First-principles data

DFT (r2SCAN) run on Fe4Pt (space group I4/m), (110) surface, 9.2 Å film finished: WF = 3.7 eV
DFT (PBEsol) run on MgScSe₂ (space group P3̄m1), neutral interstitial Sc, 36-atom cell, from the pure elements finished: defect formation enthalpy ΔHf = 2.9 eV
rVV10 run on SnPt₃S₂Se₆ (space group Pm), ultrathin sheet, 1 layer (remark: doubtful) finished: valence band maximum below the vacuum level = 5.7 eV
hybrid DFT (HSE06) run on Al₂O₃ (space group P6₃/mmc), (101̄0)-oriented surface, 7.8 Å film finished: mean NN distance = 1.816 angstrom, extent of the slab's atomic coordinates along the surface normal = 6.819 angstrom, shortest interatomic distance = 1.691 angstrom
PET-OMat-S (machine-learned potential) run on LaTiAlGe₂ (space group I4̄m2) finished: lowest optical phonon frequency at Γ (imaginary shown as negative) = 112.9 cm^-1
rVV10 run on BiSeI (space group P21/m) finished: hole conductivity effective mass (directional harmonic mean) = 0.771 m₀, polycrystalline shear modulus in the Voigt-Reuss-Hill approximation = 8.85 GPa, E_Hill = 23.19 GPa, νH = 0.310
PBEsol+D3 run on BaSrSnO₄ (space group Cmcm) (remark: doubtful: it includes the strain energy of another functional's geometry) finished: mixing enthalpy with respect to I4/mmm Ba₂SnO₄ and I4/mmm Sr₂SnO₄ = 13.14 meV/atom
mTASK run on Mg4Ag2InGaS8 (space group Amm2) (remark: doubtful) finished: hole conductivity effective mass (directional harmonic mean) = 5.338 m₀